clean (0001) face of Al2O3 in the alpha phase, C atom (in C6H16NSi; bonded to H, N and 2 C; one of 2 alike) of the adsorbed product of the step SiH3* → SiH2* + H* (earlier: SiH3(NiPr2) dissociates at its bond to NiPr2), coverage 0.73 per nm² / r2SCAN ΔSCF on r2SCAN+rVV10 geometries (remark: not checked against measurements; the product may have lower forms) / core-level C 1s binding-energy shift (relative to C bonded to H, N and 2 C in gaseous SiH3(NiPr2)): -1.14 eV / initial-state part of the C 1s shift (relative to C bonded to H, N and 2 C in gaseous SiH3(NiPr2)): -0.26 eV / final-state (screening) part of the C 1s shift (relative to C bonded to H, N and 2 C in gaseous SiH3(NiPr2)): -0.88 eV
dried amorphous SiO2 surface with strained, exposed Si and a free OH density of 1.4 nm⁻², C atom (bonded to H and 2 C; one of 5 alike) of intact adsorbed aniline, coverage 0.69 per nm² / r2SCAN ΔSCF on r2SCAN+rVV10 geometries (remark: not checked against measurements; one small patch, and a learned potential made the glass; the surface is metastable, as it has a lower form) / core-level C 1s binding-energy shift (relative to C bonded to H and 2 C in gaseous aniline, a mean over 5 such atoms): 0.77 eV / initial-state part of the C 1s shift (relative to C bonded to H and 2 C in gaseous aniline, a mean over 5 such atoms): 1.46 eV / final-state (screening) part of the C 1s shift (relative to C bonded to H and 2 C in gaseous aniline, a mean over 5 such atoms): -0.69 eV
(-111) face of monoclinic-phase HfO2 hydroxylated to 2.3 terminal and 2.3 bridging OH nm⁻² with 2.3 coadsorbed H2O nm⁻², C atom (bonded to O and 2 C, and to O of the surface) of intact adsorbed hexafluoroacetylacetone (enol), coverage 0.76 per nm² / PBEsol ΔSCF on r2SCAN+rVV10 geometries (remark: not checked against measurements; at best metastable, as a reacted form is lower; a bond of the surface opens) / core-level C 1s binding-energy shift (relative to C bonded to O and 2 C in gaseous Hhfac, 1.31, 1.36 and 1.52 Å from its heavy neighbours): -0.93 eV
NH2- and NH-covered beta-phase Si3N4(0001) (6.0 and 6.0 per nm², respectively), C atom (in a molecule with no bond to the surface; bonded to H, 2 C and Hf; one of 5 alike) of intact adsorbed HfCp(NMe2)3, coverage 0.67 per nm² / HSE06 ΔSCF on r2SCAN+rVV10 geometries (remark: not checked against measurements) / core-level C 1s binding-energy shift (relative to C bonded to H, 2 C and Hf in gaseous HfCp(NMe2)3): -0.79 eV